DFT results

[TASK on r2SCAN geometries] 4H-SiC (P63mc) with Cd on 2.78% of the C sites (1.3×10²¹ cm⁻³), periodic array of neutral dopants, site beside 4 Si (hexagonal), at the undoped r2SCAN lattice, site symmetry 3m, no spin-orbit coupling (remark: not checked against measurements; another form is close in energy, and other methods may prefer it): energy shift on doping of the lowest component of the split conduction band minimum = -1.303 eV, spectral weight of the lowest level of the split conduction band edge = 11 %, ΔEC on doping, 2nd-lowest sublevel of the split edge = 0.056 eV, spectral weight of the second-lowest CBM-derived level = 67 %, shift ΔE of the third-lowest CBM-derived level upon doping = 0.278 eV, third-lowest split CB-edge level spectral weight = 14 %